{"compound": "vanadyl trifluoride", "space_group": "P2_1/c, No. 14", "system": "2D slab, 2-layer stack", "method": "DFT-LDA", "IP [eV]": 10.00}
{"compound": "CsPbTlBr6", "space_group": "P312, No. 149", "system": "(11-20) facet, 7.5 Å slab", "method": "DFT (PBEsol)", "IP [eV]": 6.61}
{"compound": "YCuOSe", "space_group": "P4/nmm", "system": "(100) surface, 7.7 Å film", "method": "mBEEF", "IP [eV]": 3.83}
{"compound": "RbAlSbH", "space_group": "R3m, No. 160", "system": "(11-20) facet, 8.7 Å slab", "method": "DFT (PBEsol)", "IP [eV]": 3.79}
{"compound": "germanium ditelluride", "space_group": "C2/c, No. 15", "system": "(001) facet, 17.2 Å slab", "method": "HSE06 hybrid DFT", "remark": "doubtful: this k-mesh is coarse for a metal", "IP [eV]": 5.69}
{"compound": "Cd4ZnS4Te", "space_group": "R3m, No. 160", "system": "(11-20) facet, 4.1 Å slab", "method": "DFT (PBEsol)", "IP [eV]": 5.87}
{"compound": "Ca4GeS5", "system": "(100) film, about 9 Å thick (on the ordered crystal's own axes)", "method": "AM05", "IP [eV]": 3.90}
{"compound": "Ga2TeSe", "space_group": "Pnma", "system": "sheet, 1 layer", "method": "HISS+SOC", "IP [eV]": 6.13}
{"compound": "AcGaF6", "space_group": "R-3m, No. 166", "system": "(11-20) facet, 3.6 Å slab", "method": "GAM", "IP [eV]": 8.80}
{"compound": "Hf4TiSSe9", "system": "sheet", "method": "PBEsol+SOC", "IP [eV]": 5.47}
{"compound": "aragonite calcium carbonate", "system": "(001) facet, 15.9 Å slab", "method": "HSE06 hybrid DFT", "IP [eV]": 6.20}
{"compound": "MgBe2P2", "space_group": "P-3m1", "system": "(11-20) surface, 10.9 Å film", "method": "r2SCAN meta-GGA", "IP [eV]": 4.90}
{"compound": "Ga5NP4", "space_group": "Imm2, No. 44", "system": "(100) facet, 3.7 Å slab", "method": "DFT (PBEsol)", "IP [eV]": 5.80}
{"compound": "disodium peroxide", "space_group": "Immm, No. 71", "system": "(010) facet, 12.1 Å slab", "method": "HSE06 hybrid DFT", "IP [eV]": 4.75}
{"compound": "PdCuBr6", "space_group": "C2/m, No. 12", "system": "2D slab, 1 ML", "method": "rVV10", "IP [eV]": 6.37}
{"compound": "Ag2In2GeO6", "space_group": "C2/m", "system": "(010) surface, 9.5 Å film", "method": "mBEEF", "IP [eV]": 4.76}
{"compound": "orthorhombic silver aluminium oxide", "system": "(100) facet, 8.0 Å slab", "method": "HISS+SOC", "IP [eV]": 6.60}
{"compound": "Fr2SnI4", "space_group": "I4/mmm", "system": "(001) surface, 9.6 Å film", "method": "HISS+SOC", "IP [eV]": 4.50}
{"compound": "zinc diarsenide", "space_group": "P4_32_12, No. 96", "system": "(001) facet, 19.3 Å slab", "method": "SCAN+rVV10", "IP [eV]": 4.92}
{"compound": "zinc tetracyanidoborate", "system": "neutral C on the N site (site 2 of 2) in a sheet, simulation box of 19 atoms", "method": "r2SCAN meta-GGA", "remark": "doubtful", "IP [eV]": 9.88}
{"compound": "Rb2NiH4", "system": "slab model of the (100) surface, ~9 Å thick, indexed on the ordered crystal's axes, outermost H replaced by F", "method": "DFT (PBEsol)", "IP [eV]": 4.07}
{"compound": "ordered Cs0.5Li0.5I", "space_group": "P4/nmm, No. 129", "system": "(001) facet, 10.5 Å slab", "method": "HISS", "IP [eV]": 6.18}
{"compound": "zinc monoxide", "space_group": "Pnma, No. 62", "system": "(001) facet, 10.4 Å slab", "method": "HSEsol", "IP [eV]": 6.31, "experimental value": "ZnO (P63mc): ionisation energy = 8 eV (approximate)"}
{"compound": "BeZnS2", "space_group": "Pmn2_1, No. 31", "system": "(010) facet, 7.2 Å slab", "method": "HSE12s", "IP [eV]": 6.72}
{"compound": "Be2Zn3SSe4", "space_group": "Cm, No. 8", "system": "(010) facet, 7.6 Å slab", "method": "r2SCAN meta-GGA", "IP [eV]": 6.15}
{"compound": "CsGeSbBr6", "space_group": "P312", "system": "(11-20) surface, 7.2 Å film", "method": "HSEsol", "IP [eV]": 6.77}
{"compound": "Cs3Au2Br", "space_group": "P4/mmm, No. 123", "system": "(110) facet, 11.9 Å slab", "method": "vdW-DF2", "IP [eV]": 4.47}
{"compound": "gallium monoarsenide", "space_group": "P4_2/mnm, No. 136", "system": "(100) facet, 6.9 Å slab", "method": "HSEsol", "IP [eV]": 5.55, "experimental value": "GaAs (F-43m): ionisation energy = 5.29 eV ((100) face, c(4x4) reconstructed surface)"}
{"compound": "RbO4Br", "space_group": "Pnma, No. 62", "system": "(100) facet, 9.4 Å slab", "method": "DFT (PBEsol)", "IP [eV]": 7.18}
{"compound": "Rb2RhCo2S4", "space_group": "Fmmm, No. 69", "system": "(110) facet, 7.4 Å slab", "method": "HSE06 hybrid DFT", "IP [eV]": 4.14}
{"compound": "P2WO8", "space_group": "P-3m1, No. 164", "system": "2D slab, 1 ML", "method": "optB86b-vdW", "IP [eV]": 9.80}
{"compound": "CsTiO6I", "space_group": "P312, No. 149", "system": "(11-20) facet, 7.8 Å slab", "method": "DFT (PBEsol)", "IP [eV]": 7.44}